NiZnGa in P4<sub>2</sub>/mmc, #131, V<sub>Ni</sub><sup>0</sup>, 24-atom supercell, elemental reference states | DFT (PBEsol) | ΔE<sub>f</sub> 1.49 eV
TiGeO<sub>4</sub> in Cm, #8, V<sub>O</sub><sup>0</sup> (site 1 of 8), 36-atom supercell, elemental reference states | HSE06 hybrid DFT | ΔE<sub>f</sub> 4.24 eV
Nb<sub>3</sub>Mo<sub>4</sub> in R3m, #160, V<sub>Mo</sub><sup>0</sup> (next to 7 Mo and 7 Nb), 28-atom host supercell, Mo-rich regime | r2SCAN meta-GGA (remark: doubtful) | ΔE<sub>f</sub> 4.62 eV
Au<sub>2</sub>Cu<sub>2</sub>Sn<sub>3</sub>Bi in P3m1, #156, Cu<sub>Au</sub><sup>0</sup> (next to 3 Bi, 2 Cu and 3 Sn), 32-atom supercell, elemental reference states | r2SCAN+rVV10 | ΔE<sub>f</sub> 0.38 eV
HfZr<sub>3</sub>Zn<sub>8</sub> in P3m1, #156, Zr<sub>Zn</sub><sup>0</sup> (site 1 of 4), 36-atom supercell, elemental reference states | r2SCAN meta-GGA | ΔE<sub>f</sub> 0.65 eV
TiSn2Pt2Se10, neutral Se vacancy (next to 1 Sn and 2 Ti) in a sheet, 30-atom cell, from the pure elements | HSE06 hybrid DFT (remark: doubtful: it includes the strain energy of another functional's geometry) | ΔE<sub>f</sub> 1.93 eV
SrMgAl3 in I-4m2, neutral Mg interstitial, 45-atom cell, from the pure elements | r2SCAN meta-GGA (remark: doubtful) | ΔE<sub>f</sub> 2.02 eV
Zr<sub>2</sub>Ti<sub>2</sub>NbN<sub>5</sub> in R3m, #160, Nb<sub>Zr</sub><sup>0</sup> (site 2 of 2), 40-atom supercell, elemental reference states | mBEEF (remark: doubtful: it includes the strain energy of another functional's geometry) | ΔE<sub>f</sub> 1.32 eV
Au<sub>3</sub>Cu<sub>7</sub> in P-1, #2, Cu<sub>Au</sub><sup>0</sup> (next to 2 Au and 10 Cu), 30-atom host supercell, Cu-rich regime | r2SCAN meta-GGA | ΔE<sub>f</sub> 0.10 eV
GaAl<sub>4</sub>B<sub>3</sub>N<sub>8</sub> in Cm, #8, V<sub>N</sub><sup>0</sup> (site 2 of 8), 32-atom supercell, elemental reference states | HSE06 hybrid DFT | ΔE<sub>f</sub> 4.93 eV
In<sub>6</sub>GaAs<sub>2</sub>Sb<sub>5</sub> in Cm, #8, V<sub>Sb</sub><sup>0</sup> (site 5 of 5), 42-atom supercell, elemental reference states | SOGGA (remark: doubtful: it includes the strain energy of another functional's geometry) | ΔE<sub>f</sub> 2.08 eV
RhCu2Al3 in P-3m1, neutral N interstitial, 36-atom cell, from the pure elements | PET-OMat-S (machine-learned potential) | ΔE<sub>f</sub> 0.81 eV
MgScPdNi in F-43m, neutral Pd-on-Sc antisite, 32-atom cell, from the pure elements | r2SCAN+rVV10 | ΔE<sub>f</sub> 1.01 eV
In2Sb2SeTe5 in Cm, neutral Te vacancy (site 3 of 5), 30-atom cell, from the pure elements | HSE06+D3(BJ) (remark: doubtful: it includes the strain energy of another functional's geometry) | ΔE<sub>f</sub> 1.80 eV
Zr<sub>5</sub>TiZn<sub>4</sub> in P4/mmm, #123, V<sub>Zn</sub><sup>0</sup> (site 1 of 2), 40-atom supercell, elemental reference states | vdW-DF3-opt1 (remark: doubtful: it includes the strain energy of another functional's geometry) | ΔE<sub>f</sub> 1.77 eV
Sn<sub>2</sub>Si<sub>5</sub>CGe<sub>6</sub> in P1, #1, V<sub>Sn</sub><sup>0</sup>, 42-atom supercell, elemental reference states | HSE06 hybrid DFT (remark: doubtful: it includes the strain energy of another functional's geometry) | ΔE<sub>f</sub> 3.55 eV